Calculated properties

RPBE run on W diffusion along the Σ5(210)[001] STGB in fcc Ir (remark: the same calculation in r2SCAN missed its lab check) finished: migration energy of the substitutional tungsten–iridium vacancy complex along [001] = 1.59 eV, migration energy of the substitutional tungsten–iridium vacancy complex along [12̄0] = 1.81 eV, W interstitial(cy) migration barrier along [001] = 1.56 eV, W interstitial(cy) migration barrier along [12̄0] = 1.86 eV